Simulation summary

| compound | space group | case | method | remark | result | experiment |
|---|---|---|---|---|---|---|
| tetragonal LaAu₄ | #139 | - | PBEsol | - | enthalpy of formation -0.55 eV/atom | - |
| Hf2Au8Zn | Immm | (001) surface, 6.3 Å film | mBEEF | doubtful: it includes the strain energy of another functional's geometry | γ_surf 1.29 J/m^2 | - |
| orthorhombic sodium iodate (NaIO₃) | #62 | (100) surface, 6.4 Å film | PBEsol | - | conduction band minimum below the vacuum level 3.38 eV | - |
| tetragonal ordered Hf₁.₅Zr₀.₅Rh | #123 | - | r2SCAN | - | lattice parameter along the a axis 3.281 Å; lattice parameter c 10.54 Å; density 12.19 g/cm3; mean nearest-neighbour (NN) spacing 2.863 Å; minimum distance between any two atoms 2.792 Å | - |
| K3Au3As2 | R-3m | - | PBEsol | - | electron effective mass m* 0.20 m0 | - |
| monoclinic ordered Si₀.₅Ge₀.₅ | #8 | - | r2SCAN | - | mean atomic volume 21.3 A^3/atom | - |
| SrAu₂AgGe | - | thin film exposing the (010) face, about 9 Å thick ({100} on the underlying tetragonal axes), with Pb for the outermost Ge | PBEsol | - | density of states N(E) averaged over approximately E_F ± 0.2 eV 0.527 states/eV per atom | - |
| orthorhombic Cd₂ZnSSe₂ | #36 | magnesium on the zinc site, 1 in 6 | r2SCAN | - | lattice parameter along the a axis 12.60 Å; lattice parameter b 7.218 Å; lattice parameter c 6.764 Å; average distance from the dopant site to its 4 nearest neighbors 2.495 Å; relative change in volume per atom 0.835 % | - |
| TaVMo6 | P4/mmm | neutral V-on-Mo antisite (site 2 of 3), 32-atom cell, from the pure elements | PBEsol | - | formation energy -0.08 eV | - |
| tetragonal CaY₂Au₃ | #123 | (101) surface, 10.1 Å film | HSE12s+SOC | doubtful: it includes the strain energy of another functional's geometry | γ_surf 1.18 J/m^2 | - |
| hexagonal Ti₅Sb₃ | #193 | tungsten on the titanium site (8-fold site), 1 in 20 | PBEsol+DMFT | - | maximum long-time d-shell magnetic moment in the paramagnetic phase 0.384 Bohr magnetons; maximum equal-time d-shell moment 1.718 Bohr magnetons | - |
| monoclinic Au₂Ag₈In | #12 | - | r2SCAN | - | density of states N(E) averaged over approximately E_F ± 0.4 eV 0.258 states/eV per atom | - |
| rhombohedral In₃Al₄P₄Sb₃ | #160 | - | r2SCAN | - | density of states N(E) averaged over approximately E_F ± 0.4 eV 0.086 states/eV per atom | - |
| tetragonal Mo₁₀CuRhAl₄ | #121 | - | PBEsol | - | mean atomic volume 14.7 A^3/atom | - |
| β-osmium tetraphosphide | - | - | HSE06 | - | theoretical direct gap E_g,dir 2.251 eV | band gap = 0.6 eV (h, triclinic, powder, 450 to 500 K, thermal gap, twice the resistivity activation energy, resistivity vs temperature) |
| Zr3WN6 | Cmc21 | - | PBEsol | - | mean atomic volume 12.2 A^3/atom | - |